First-principles data

- bare amorphous InGaZnO4, O atom (bonded to N) of intact adsorbed N2O, coverage 0.86 per nm²: PBEsol ΔSCF on r²SCAN+rVV10 geometries (remark: its lab check passed, but had no case like this; one small patch, and a learned potential made the glass; less sure, as electrons probably drifted into a level that the hole pulls down) O 1s core-electron binding energy (CEBE) from the adsorbate-free substrate's vacuum level on a scale anchored to one measured line 541.41 eV, binding energy offset of the oxygen 1s photoemission peak from the substrate's own peak 5.33 eV